## Ag6InAl [R-3], Cd substituting for In, 1 in 4
hybrid DFT (HSE06) results
ΔE_sub: 0.11 eV

## L21 NbRu2Al, Ag incorporated on the Nb sublattice (Ag_Nb), substituted fraction x = 1/8
r²SCAN+SOC results
ΔE_sub: 3.51 eV

## NaAlSn2O6 [R3, #146]
DFT (LDA) results
ΔE_f: -2.31 eV atom⁻¹

## Ti5Pd [P4/mmm], (110) surface, 8.2 Å film
hybrid DFT (HSE06) results
remark: doubtful: it includes the strain energy of another functional's geometry
surface energy σ: 1.77 J m⁻²